Computed values

HfZr2N3 in P21/m | PBE | lattice constant a: 5.613 angstrom | b lattice parameter: 3.233 angstrom | lattice constant c: 7.930 angstrom | density ρ: 9.300 g/cm3 | average nearest-neighbour interatomic distance: 2.265 angstrom | β (conventional cell): 90.04 °
cotunnite hafnium dioxide, biaxially strained by +2% in the (010) plane | PBE | lattice constant a: 5.664 angstrom | b lattice parameter: 3.280 angstrom | lattice constant c: 6.634 angstrom | density ρ: 11.34 g/cm3 | average nearest-neighbour interatomic distance: 2.159 angstrom | shortest bond length from Hf to its first coordination sphere: 2.141 angstrom; vs measured: unstrained HfO2 (tetragonal, P42/nmc): density = 10.01 g/cm³ (high-temperature phase)